Calculated properties

When Al2Ru3La5 (100) (I213) (top layer a half layer of La2Ru2, then La) is calculated with r²SCAN, the WF is 2.74 eV.